Computed values

Calculations on InAlN2 (Pna21) with HSE06 with spin-orbit coupling where it matters, at 300 K yield a HSE06 electron DOS mass of 0.23 m_e.
Calculations on BaGeS3 (P21/c) with HSE06 with spin-orbit coupling where it matters, at 300 K yield a HSE06 electron DOS mass of 3.03 m_e.
Calculations on cubic Ca6Sn2O (No. 225) with HSE06 with spin-orbit coupling where it matters, at 300 K yield a HSE06 electron DOS mass of 0.39 m_e.
Calculations on CuPt-ordered GaAs0.5P0.5 with HSE06 with spin-orbit coupling where it matters, at 300 K yield a HSE06 electron DOS mass of 0.32 m_e.
With HSE06 with spin-orbit coupling where it matters, at 300 K, we obtain for Sr5Ga6O14 (P21/c) a HSE06 electron DOS mass of 0.37 m_e.
With HSE06 with spin-orbit coupling where it matters, at 300 K, we obtain for tetragonal CdIn2GeN4 (No. 121) a HSE06 electron DOS mass of 0.11 m_e.
Calculations on monoclinic CaGa4O7 (No. 15) with HSE06 with spin-orbit coupling where it matters, at 300 K yield a HSE06 electron DOS mass of 0.38 m_e.
Calculations on monoclinic Zn3TeSe2 (No. 9) with HSE06 with spin-orbit coupling where it matters, at 300 K yield a HSE06 electron DOS mass of 0.13 m_e.